Simulation summary

hBN with C on B(0,-1) B(1,-1) B(1,1) N(0,-2) N(0,0) N(1,0)
functional: r2SCAN Berry phase and orbital centroids
dipole moment difference between excited and ground states: 13.7 D